Simulation summary

formula & symmetry & theory & remark & result \\
\hline
Fm-3m Al(100) on I-42m Cu2CdSnS4(001) & - & r²SCAN+rVV10 with HSE06 band edges & this method failed a lab check: a barrier's change between two metals on one substrate & n-type Schottky barrier height -0.0782 eV; p-type Schottky barrier height 1.15 eV \\
CaZn₂(011) surface & Imma & r2SCAN & - & workfunction 2.76 eV \\
SrHfO₃/KTaₓNb₁₋ₓO₃ (x = 0.75) heterojunction, pseudomorphic on KTa₀.₇₅Nb₀.₂₅O₃(001) & - & a dielectric-dependent hybrid with spin–orbit coupling & - & valence-band edge of SrHfO₃ above that of KTa₀.₇₅Nb₀.₂₅O₃ -0.240 eV; calculated bandgap of SrHfO₃ 6.31 eV; calculated bandgap of KTa₀.₇₅Nb₀.₂₅O₃ 3.45 eV \\
cubic TaN(100) deposited on β-Zr₂N₂S(0001), fit 2 & - & r²SCAN+rVV10 with HSE06 band edges & this method failed a lab check: a barrier's change between two metals on one substrate & n-type Schottky barrier height -0.0934 eV; p-type Schottky barrier height 1.52 eV \\
cubic CoSi₂(111) on top of hexagonal Nb₂AlC(0001) & - & r²SCAN+rVV10 & - & W_sep 4.47 J m⁻²; d_min (film–substrate) 2.43 Å; contact potential difference (CPD) 0.405 eV \\
Rh(001) in contact with polar orthorhombic hafnia-structured HfO₂(110) & - & r²SCAN+rVV10 & this method failed a lab check: a work of adhesion's change between two substrates & W_sep 1.83 J m⁻²; min(W_sep, 2γ_metal) 1.83 J m⁻²; angle of contact 114 ° \\
Ag2GeTe3 & Imm2 & r2SCAN & - & Wad on α-Al2O3(0001) (r2SCAN) 0.19 J m⁻²; interfacial energy with sapphire(0001) (r2SCAN) 1.90 J m⁻²; W_adh/(2γ_film) on a sapphire(0001) substrate calculated with r²SCAN 0.46 \\
In2Se3-tet on HfS2 & - & r²SCAN+rVV10 with HSE06 band edges & - & conduction-band edge of In₂Se₃-tet above that of HfS₂ 0.819 eV \\